Simulation summary

CaScCCl (P6_3mc) was studied in AFQMC on cohesion (with the RPA's size correction), where its auxiliary-field QMC cohesive energy E_coh equals 4.83 eV/atom and its correlation fraction of the cohesive energy (E_coh^corr/E_coh) equals 34 %. Within AFQMC on cohesion (with the RPA's size correction), WZ InP is found to have an auxiliary-field QMC cohesive energy E_coh of 3.40 eV/atom and a correlation fraction of the cohesive energy (E_coh^corr/E_coh) of 48 %. In experiments on InP (F-43m), the cohesive energy is 155 kcal/mol (four-coordinate structure). Within AFQMC on cohesion (with the RPA's size correction), Be3WMo2N6 (P3m1) is found to have an auxiliary-field QMC cohesive energy E_coh of 6.03 eV/atom and a correlation fraction of the cohesive energy (E_coh^corr/E_coh) of 58 %. B5C2 (Aea2) was studied in AFQMC on cohesion (with the RPA's size correction), where its auxiliary-field QMC cohesive energy E_coh equals 6.55 eV/atom and its correlation fraction of the cohesive energy (E_coh^corr/E_coh) equals 27 %. BiGeSbO6 (P312) was studied in AFQMC on cohesion (with the RPA's size correction), where its auxiliary-field QMC cohesive energy E_coh equals 4.50 eV/atom and its correlation fraction of the cohesive energy (E_coh^corr/E_coh) equals 54 %. B2AsP (I-42d) was studied in AFQMC on cohesion (with the RPA's size correction), where its auxiliary-field QMC cohesive energy E_coh equals 4.93 eV/atom and its correlation fraction of the cohesive energy (E_coh^corr/E_coh) equals 37 %. keutschite (AgCu2AsS4) was studied in AFQMC on cohesion (with the RPA's size correction), where its auxiliary-field QMC cohesive energy E_coh equals 3.42 eV/atom and its correlation fraction of the cohesive energy (E_coh^corr/E_coh) equals 58 %. GaAlP2 (P-4m2) was studied in AFQMC on cohesion (with the RPA's size correction), where its auxiliary-field QMC cohesive energy E_coh equals 4.03 eV/atom and its correlation fraction of the cohesive energy (E_coh^corr/E_coh) equals 41 %. BaZrN2 (P4/nmm) was studied in AFQMC on cohesion (with the RPA's size correction), where its auxiliary-field QMC cohesive energy E_coh equals 5.87 eV/atom and its correlation fraction of the cohesive energy (E_coh^corr/E_coh) equals 43 %. corundum-type Ga2O3 was studied in AFQMC on cohesion (with the RPA's size correction), where its auxiliary-field QMC cohesive energy E_coh equals 4.95 eV/atom and its correlation fraction of the cohesive energy (E_coh^corr/E_coh) equals 39 %. When Ga2O3 (C2/m) is measured, the cohesive energy is 4.94 eV per atom (heats of formation). LiSiBO4 (I-4) was studied in AFQMC on cohesion (with the RPA's size correction), where its auxiliary-field QMC cohesive energy E_coh equals 6.18 eV/atom and its correlation fraction of the cohesive energy (E_coh^corr/E_coh) equals 29 %. wolframite-type ScNbO4 (P2/c) was studied in AFQMC on cohesion (with the RPA's size correction), where its auxiliary-field QMC cohesive energy E_coh equals 7.03 eV/atom and its correlation fraction of the cohesive energy (E_coh^corr/E_coh) equals 36 %. Within AFQMC on cohesion (with the RPA's size correction), BaCdPF (P63mc) is found to have an auxiliary-field QMC cohesive energy E_coh of 3.72 eV/atom and a correlation fraction of the cohesive energy (E_coh^corr/E_coh) of 35 %. Within AFQMC on cohesion (with the RPA's size correction), LiSbSe2 (Cm) is found to have an auxiliary-field QMC cohesive energy E_coh of 3.06 eV/atom and a correlation fraction of the cohesive energy (E_coh^corr/E_coh) of 56 %. Within AFQMC on cohesion (with the RPA's size correction), alpha-GeS is found to have an auxiliary-field QMC cohesive energy E_coh of 3.78 eV/atom and a correlation fraction of the cohesive energy (E_coh^corr/E_coh) of 54 %. As measured, GeS (Pnma) has a cohesive energy of 715 kJ/mol (heats of formation). Ag2BiIO6 (C2/m) was studied in AFQMC on cohesion (with the RPA's size correction), where its auxiliary-field QMC cohesive energy E_coh equals 3.14 eV/atom and its correlation fraction of the cohesive energy (E_coh^corr/E_coh) equals 76 %.